r2SCAN meta-GGA run on Ti-Nb compound TiNb [I4/mmm, no. 139], neutral Nb_Ti defect (next to 6 Nb and 8 Ti), 32 atoms/cell finished: largest shift of a host atom = 0.084 Å
r2SCAN meta-GGA run on orthorhombic SnMgN2, (100) face, thickness t = 11.8 Å finished: electron affinity = 4.34 eV
HSE06+D3(BJ) run on hafnium titanium tin sulfide Hf2TiSnS8 [P3m1, no. 156], neutral Sn_S defect (site 8 of 8), 36 atoms/cell (remark: doubtful: the moment doesn't fit the electron count, so bands are partly filled on this k-mesh) finished: calculated widest gap near the Fermi level = 0.667 eV, calculated gap between filled and empty levels = 0.000 eV, net spin moment of the cell = 1 μB, largest spin moment on one atom = 0.139 μB
DFT (PBEsol) run on MnCo3 [I4/mmm], (100) surface, 5.2 Å film finished: density of states within about 0.2 eV of the Fermi level = 1.705 states/eV per atom, spin polarisation near the Fermi level = -40.26 %, largest spin moment on one atom = 3.469 μB
DFT (PBEsol) run on Ti-Pd compound Ti3Pd5 [P4/mmm, no. 123], As_Ti defect (next to 10 Pd and 4 Ti), dopant: As, 8.33% finished: density of states within about 0.4 eV of the Fermi level = 0.828 states/eV per atom
HSE06 hybrid DFT run on Nb2TaKRb2O9 [P3m1, no. 156] finished: volume = 13.3 Å³/atom
DFT (PBEsol) run on CaRuB [P4/nmm], neutral B vacancy, 24-atom cell, from the pure elements finished: formation energy = 2.69 eV
AM05 run on cobalt vanadium selenide CoV2Se4 [C2/m, no. 12] (remark: doubtful: the average over energy may be far from the value at the Fermi level itself, and can even change the other way) finished: density of states within about 0.4 eV of the Fermi level = 0.825 states/eV per atom
HSE06 hybrid DFT run on Mn2YGeSi [I4mm, no. 107] (remark: doubtful: it includes the strain energy of another functional's geometry) finished: formation energy = -0.34 eV/atom
PET-OMat-S (machine-learned potential) run on Li2KSbSe4 [I-42m, no. 121], Bi_Se defect, site fraction 1/16 finished: substitution energy = 1.18 eV
rVV10 run on V3WSeTe7 [R3m, no. 160], neutral W_Te defect (site 6 of 7), 36-atom cell, μi = μi(pure element) finished: formation energy = 3.54 eV
DFT (PBEsol) run on CuGe2As3 [Imm2, no. 44], (010) face, thickness t = 11.8 Å finished: surface energy = 0.71 J/m2
DFT (PBEsol) run on UNi4Sn [F-43m] finished: lattice constant a = 6.945 Å; vs lab value: a = 6.984 Å (MgCu4Sn type)
r²SCAN+SOC run on L12 Co3V, Bi_V defect, site fraction 1/8 finished: density of states within about 0.4 eV of the Fermi level = 0.874 states/eV per atom
PET-MAD-S 1.6+D3(BJ) (machine-learned potential) run on SbTeBr [C2/m, no. 12], neutral Te_Br defect, 36-atom cell, μi = μi(pure element) finished: formation energy = 0.98 eV
DFT (PBEsol) run on platinum aluminum silicide PtAl4Si [P4/mmm, no. 123], Bi_Si defect, site fraction 1/4 finished: density of states within about 0.4 eV of the Fermi level = 0.312 states/eV per atom
optB88-vdW run on Sr-Tl compound SrTl3 [Pm-3m, no. 221], (111) face, thickness t = 14.1 Å (remark: doubtful: it includes the strain energy of another functional's geometry) finished: surface energy = 0.52 J/m2
DFT (PBEsol) run on palladium gold silicide Pd2AuSi4 [R-3m, no. 166] (remark: without LO-TO splitting) finished: highest zone-center phonon frequency = 328 cm-1
HSE06 hybrid DFT run on InGaAs2 [P-4m2], (100) surface, 10.4 Å film finished: surface energy = 0.57 J/m2
PET-OMAD-S (machine-learned potential) run on Hf4GaAsN2 [P-6m2] finished: volume = 15.1 Å³/atom
HISS+SOC run on HfSeHBr [R3m, no. 160], two-dimensional crystal, layer number N = 1 finished: calculated smallest direct gap = 3.198 eV, hole mass (harmonic mean over directions) = 0.464 m_e
r2SCAN meta-GGA run on indium gallium aluminum antimonide InGa4AlSb6 [Cm, no. 8], neutral V_Sb defect (site 4 of 4), 36-atom cell, μi = μi(pure element) (remark: doubtful) finished: formation energy = 2.93 eV
PET-OMat-S (machine-learned potential) run on Cr3Pt3Au2 [Cmmm] (remark: not the ground state) finished: bulk modulus = 154 GPa
PBEsol+D3(BJ) run on cesium thallium antimonide Cs2TlSb [Imm2, no. 44], (010) face, thickness t = 9.4 Å (remark: doubtful: the gap is so narrow that the bands may be crossed or inverted) finished: calculated smallest direct gap = 0.423 eV